DFT results

We ran HSE06 on r2SCAN geometries on an In atom (bonded to 6 O at 2.10 to 2.38 Å) in low-density non-crystalline InGaZnO₄ (mass density 5.53 g/cm³) (quenched sample no. 1, free of defects) (remark: such values missed their lab check, which had only other elements; a learned potential made the glass) and found that its quadrupole coupling C_Q of ¹¹⁵In is -170 MHz.